Compound  Symmetry  Case  Theory  Remark  Result
Mg-doped Σ9 (221)[1-10] symmetric tilt grain boundary in fcc Rh  -  substituted for Rh, areal solute concentration 1.15 atoms/nm²  r2SCAN + Landauer transport  this method missed its lab check on pure metals' clean boundaries; may not be converged  solute contribution to the specific grain boundary resistance 0.060 fΩ m²; AR 0.464 fΩ m²; electron reflection coefficient R (mean) 51.1 %; area-normalized Landauer conductance 1.103 ×10¹⁵ S/m²
face-centered cubic Co  -  point defect Sb_{Co}  RPBE  this method missed its lab check  defect relaxation volume 8.5 Å³; strain derivative of the formation energy under tensile biaxial strain in the (111) plane -146 meV/%; strain coefficient of the formation energy for uniaxial stress along [100], tension positive -27 meV/%
Pt(111)/w-Al0.67Sc0.33N(0001)/Pt(111) capacitor in short circuit  -  8 cation planes thick, ordered alloy with zigzag chains of the rarer cation, fcc Pt strained to fit the film, abrupt single-domain model, with Ga in place of all the outermost cations at its top interface, polarized toward the top interface, planes counted from the interface that the polarization points away from  r2SCAN+rVV10  not checked against measurements  average cation Bader charge in cation layer 1 2.24 e; average cation Bader charge in cation layer 2 2.24 e; average cation Bader charge in cation layer 3 2.24 e; average cation Bader charge in cation layer 4 2.24 e; average cation Bader charge in cation layer 5 2.24 e; average cation Bader charge in cation layer 6 2.24 e
OsAl  Pm-3m  Ta on Os's site, rich limits set by the pure elements or spontaneous vacancies, ignoring other compounds  optB86b-vdW on r2SCAN geometries  not checked against measurements  solution energy of Ta under Os-rich conditions, relative to bulk Ta 0.41 eV; solution energy of Ta under Al-rich conditions, relative to bulk Ta -0.33 eV
alpha-Al2O3  R-3c  interstitial W, net spin 1 μB at charge +5 and 0 μB at charge +4  HISS  one charge is never the lowest (negative U); the same atoms are lower as another defect; it has rearranged away from the named sites; an unsure charge correction; this method missed its lab check  transition level (5+/4+) above E_v 3.40 eV; transition level (5+/4+) below E_c 6.05 eV
formation of Al(GeH2F)F2 from AlF3 and GeH2 via gas-phase insertion  -  -  transition-state theory with Eckart tunneling on CCSD(T)//ωB97X-D3(BJ)  the same calculation in ωB97M-V missed its lab check on rates; overstated, as the saddle lies below the reactants; may be far slower at low pressure; its basis overbinds saddles with such heavy atoms, so the barrier is probably too low  common logarithm of the high-pressure limiting rate coefficient in cm³ molecule⁻¹ s⁻¹ at 100 °C -9.5; common logarithm of the high-pressure limiting rate coefficient in cm³ molecule⁻¹ s⁻¹ at 200 °C -9.6; common logarithm of the high-pressure limiting rate coefficient in cm³ molecule⁻¹ s⁻¹ at 300 °C -10.1; common logarithm of the high-pressure limiting rate coefficient in cm³ molecule⁻¹ s⁻¹ at 400 °C -10.5
Si on Al's site near the interface of amorphous Al2O3 on amorphous SiO2  -  4.9 Å into the amorphous Al2O3 from interface 2, at a site bonded to 5 O  HSE06  one site in one model; the glass itself may hold the carrier; includes a wider rearrangement of the stack; involves a charge at which the stack's own anions bond to each other; this method missed its lab check  E(+3/+1) − E_V, with E_V of amorphous Al2O3 0.25 eV; thermodynamic transition level (+3/+1), energy below the conduction band minimum of amorphous Al2O3 5.19 eV; E(+3/+1) − E_V, with E_V of amorphous SiO2 0.74 eV; thermodynamic transition level (+3/+1), energy below the conduction band minimum of amorphous SiO2 6.73 eV
gaseous TaI  -  name: tantalum monoiodide  binary-encounter-Bethe (BEB) theory on G0W0 levels//ωB97X-D3(BJ)  not checked against measurements; a ground state's spin is unsure  total electron ionization cross section at 50 eV 13.3 Å²; total electron ionization cross section at 70 eV 12.8 Å²; total electron ionization cross section at 100 eV 11.6 Å²; total electron ionization cross section at 200 eV 8.45 Å²; total electron ionization cross section at 500 eV 4.66 Å²; total electron ionization cross section at 1000 eV 2.75 Å²
Mg at the coincidence-site interface formed by Cu(111) and 3C-SiC(-1-1-1) with C termination  -  areal solute density 1/0.72 nm⁻², commensurate 13:9 surface cells, θ = 13.9°, ε(SiC) = -1.4%, -1.4%  r2SCAN  not checked against measurements; an idealized interface, with no sites tried inside the SiC; includes a transfer of charge that parted faces wouldn't have  ΔE_seg (free surface) for a solute moving from a bulk Cu substitutional site onto the SiC fracture surface, negative if bound -2.06 eV
NO adsorbed on the Al-terminated Ni2Al3(10-11) surface  -  -  optB88-vdW//rev-vdW-DF2  the same calculation in rev-vdW-DF2 missed its lab check on binding energies  harmonic free energy of adsorption at 10 Pa and 200 °C -3.04 eV; harmonic free energy of adsorption at 10 Pa and 300 °C -2.77 eV; harmonic free energy of adsorption at 10 Pa and 400 °C -2.51 eV
rearranged form of fluorinated wurtzite ZnO(10-10), with F  -  recoil ejection of O from the surface, kick along the outward normal to the O atom, which has 3 O-Zn bonds to the surface and lies 1.73 Å below the highest atom, 1.34 nm² cell at 0 K  r2SCAN molecular dynamics  not checked against measurements  estimated outward kinetic energy of the ejected O atom after a recoil of 7.284 eV 0.17 eV; estimated outward kinetic energy of the ejected O atom after a recoil of 9.672 eV 2.74 eV
baddeleyite (ZrO2)  -  point defect Zr_{i}, net spin moment: 0 μB for charge +2, 1 μB for charge +1  HSE06  a lower electronic state was found; such barriers missed their lab check, and real ones can be far lower  electron capture barrier E_b (classical, CCD, initial charge state q = +2) 0.13 eV; E_b (Marcus), electron capture, q = +2 0.11 eV
HCOOH on Ru(0001) with 1.3 chd nm⁻² preadsorbed  -  1.59 nm² cell, chd: 1,3-cyclohexadiene  rev-vdW-DF2  this method missed its lab check on clean surfaces; the search may have missed a lower arrangement of the layer  energy of adsorption (negative = exothermic) -0.77 eV
CH3NC(CH3)O(a) → CH3C(O)NCH2(a) + H(a) on the Cu(111) facet  -  -  RPBE//rev-vdW-DF2  not checked against measurements  reaction energy with each species adsorbed separately 1.02 eV
amorphous indium zinc oxide with an atomic In:Zn ratio of 1:2  -  O atom (bonded to 1 In and 3 Zn; 3.12 Å from the defect) at an O vacancy (charge +2; the missing O was bonded to 2 In and 2 Zn; nearest metals Zn at 2.2 Å, In at 2.5 Å, In at 2.6 Å, Zn at 2.7 Å and Zn at 3.1 Å)  LAK on r2SCAN geometries  such values missed their lab check; a learned potential made the glass  C_Q (e²qQ/h) of ¹⁷O 2.05 MHz
InGaZnO4  P2/m  Sn on In's site next to a vacancy of Zn, with its cations ordered, on the In site with 6 O neighbours at a mean 2.19 Å, net spin 1 μB at charge 0 and 0 μB at charge -1  HSE06  one charge is never the lowest (negative U)  acceptor level (0/-) above E_v 0.85 eV; acceptor level (0/-) below E_c 2.17 eV